unsupported 8-cation-layer HfO2 (112) slab cleaved from the tetragonal P42/nmc phase, indexing cell 3.6 Å × 3.6 Å × 5.2 Å, O-to-NH substitution density of 1 per 36 Å² per side by one-shot HSE06 on r²SCAN+rVV10 orbitals and geometries (remark: this method missed its lab check; it may have no barrier to the lower form; sensitive to the arrangement of H; only metastable; the k-mesh can miss a band edge) => IE from the bulk valence band edge (two-face mean) 8.07 eV
an O vacancy holding one H in amorphous InGaZnO4 of low density (5.24 g/cm³), charge +1, with H bonded to Ga at 1.70 Å, Ga at 1.78 Å, and 2.74 Å from the nearest O by r2SCAN (remark: a learned potential made the glass; this method's wavenumbers just missed their lab check) => wavenumber of the stiffest harmonic H mode 1559 cm^-1, Q_B(H) -0.47 e
Co(NO)/CoSi(100) with mixed Co/Si termination by rev-vdW-DF2 => smallest bond length between Co of the adsorbate and Si of the surface 2.18 angstrom, minimum Co-Co bond length between adsorbate and surface 2.37 angstrom, smallest bond length between N of the adsorbate and Co of the surface 1.80 angstrom, d(Co–N) in the adsorbate 1.78 angstrom, d(N–O) in the adsorbate 1.20 angstrom
amorphous In-Ga-Zn oxide (In:Ga:Zn = 1:3:2), O atom (bonded to 2 Ga and 1 Zn; 2.87 Å from the defect) at an O vacancy (charge 0; the missing O was bonded to 1 Ga and 3 Zn; nearest metals Zn at 1.4 Å, Ga at 1.6 Å, Zn at 2.0 Å, Zn at 2.0 Å and Ga at 3.1 Å) by HSE06 on r²SCAN geometries (remark: such values missed their lab check; a learned potential made the glass) => electric quadrupole coupling constant C_Q of the O-17 nucleus 3.63 MHz
gas-phase reaction ZrF4(py) → ZrF4 + pyridine, py: pyridine by a collision-limit estimate on ωB97M(2)//PBE0-D3(BJ) (remark: not checked against measurements) => log₁₀ of the upper-bound high-pressure-limit rate coefficient in s⁻¹ at 200 °C 6.1, log₁₀ of the upper-bound high-pressure-limit rate coefficient in s⁻¹ at 300 °C 8.1, log₁₀ of the upper-bound high-pressure-limit rate coefficient in s⁻¹ at 400 °C 9.5
hydroxylated anatase TiO2(001), with 4.7 terminal OH per nm², Ti atom (in Cl3Ti; bonded to 3 Cl, and to 2 O of the surface) of the adsorbed product of the step O-H* + TiCl4 → O-TiCl3* + HCl, coverage 0.78 per nm² by r²SCAN+rVV10 (remark: the real surface's full reconstruction is left out; the product may have lower forms) => d_min(Ti–Cl) 2.19 angstrom, largest bonded Ti–Cl distance 2.34 angstrom, smallest r(Ti–O) to a substrate atom 1.81 angstrom, maximum bond length r_max(Ti–O_surf) 1.98 angstrom, height above the topmost non-hydrogen atom of the adsorbate-free surface 0.9 angstrom
vapor-phase elimination of atomic O from SnOBr2 to give SnBr2 by r²SCAN-D4//ωB97X-D3(BJ) (remark: not checked against measurements) => bond cleavage energy at 0 K 2.55 eV
wurtzite ZnO with 16.7% Mg on the cation sublattice, (0001) film, equibiaxial strain +2%, one SQS realization (Zn40Mg8O48), single polarization domain by LDA (remark: not checked against measurements) => C11 211 GPa, C12 123 GPa, C13 112 GPa, C33 177 GPa, C44 44 GPa
elementary step SiCl3N(C(CH3)(NCH3))(CH3)* → SiCl2N(C(CH3)(NCH3))(CH3)* + Cl* on NiSi(111) with mixed Ni/Si termination by rev-vdW-DF2 (remark: this method missed its lab check; a lower, chelated state may have been missed) => forward activation barrier from the adsorbed reactant 0.78 eV
fcc Ir(111) / 4 atomic planes of Mo2N (fcc metal with ordered N in half of its octahedral holes)(001) / fcc Ir(111) junction, stack listed bottom to top, 17:6:17 surface unit cells, maximum strain 2.1%, twist between close-packed rows of successive crystals 4° then 4°, leads aligned by LAK + Landauer transport (remark: the same calculation in r2SCAN missed its lab check on sharp joins of pure metals; an idealized interface; a layer is distorted or partly rebuilt; a lower structure may exist) => AR 3.04 fΩ m², 1 − T̄ (T̄ = mean electron transmission probability) 85.0 %, Landauer conductance per unit area 0.2791 ×10¹⁵ S/m²
H interstitial in amorphous In-Ga-Zn-O (In:Ga:Zn = 2:3:1), charge state -1, H forms a hydroxyl on an O with one Zn (2.02 Å) and two In neighbours (2.29, 2.34 Å), nearest other O 1.66 Å from H by r2SCAN (remark: a learned potential made the glass; this method's wavenumbers just missed their lab check) => ω(O-H), harmonic stretch 3255 cm^-1, R_O-H 0.985 angstrom, Q_B(H) 0.58 e
α-cristobalite SiO2(101) with 4.9 Q3 silanols (single Si-OH) per nm², reaction O-WF5* + GeH4 → O-WHF4* + GeH3F (ligand swap with a co-reactant; following O-H* + WF6 → O-WF5* + HF; the grafted W is bonded to one O of the surface), 1.63 nm² simulation cell by RPBE//r²SCAN+rVV10 (remark: not checked against measurements) => binding energy before reaction (negative if bound) 0.19 eV, energy change on going from the separated reactants to the separated products 1.23 eV, best-site reaction energy including product desorption, from separated reactants to separated products (best of the sites found) 1.62 eV, reaction energy from separated reactants to adsorbed products, before desorption 1.48 eV, energy of desorption of the gaseous product -0.24 eV